BaPd₂Ga intermetallic [P6₃/mmc], (101̄0) face, 7.6 Å film; HISS; calculated band gap 0.00 eV
V₂PdAu₅ intermetallic [I4/mmm]; PBEsol+DMFT; calculated band gap 0.00 eV
TaNi2P2, (11-20) film, about 15 Å thick (on the ordered crystal's own axes); vdW-DF-C09; calculated band gap 0.00 eV
MnPb₂ intermetallic [I4/mcm]; DFT (PBEsol) (remark: not the ground state); calculated band gap 0.00 eV
YRhPdZn intermetallic [F4̄3m]; HSE06 hybrid DFT; calculated band gap 0.00 eV
BaCuAg2In [I4mm]; r2SCAN meta-GGA; calculated band gap 0.00 eV
BaMnAs₂O₈ [C2/m]; HSE06 hybrid DFT (remark: not the ground state); calculated band gap 3.07 eV
Nb₄VRu intermetallic [P4/mmm]; HSE06 hybrid DFT; calculated band gap 0.00 eV
lanthanum scandium oxide (La₃ScO₆) [Amm2]; HSE06 hybrid DFT; calculated band gap 5.13 eV
hafnium tin selenide (Hf₂SnSe₆) [P3̄1m]; HSE06+D3; calculated band gap 0.72 eV
titanium zinc silicide (Ti₂Zn₅Si) [Pbam], (100) face, 10.9 Å film; HSE06 hybrid DFT; calculated band gap 0.00 eV
Pd₃PtNi₆ intermetallic [Pm]; HSE06 hybrid DFT; calculated band gap 0.00 eV
Hf₄CN₃(101̄0) surface [P3̄m1], 5.5 Å film; HSE06 hybrid DFT; calculated band gap 0.00 eV
CaSc₄Pd₅ intermetallic, (110) film, about 9 Å thick (on the ordered crystal's own axes); mBEEF; calculated band gap 0.00 eV
calcium gold tin nitride (Ca₄AuSnN₂) [Amm2]; HSEsol; calculated band gap 0.00 eV
ZrRuFeSn [F-43m], (110) surface, 8.9 Å film; HSE06 hybrid DFT; calculated band gap 0.00 eV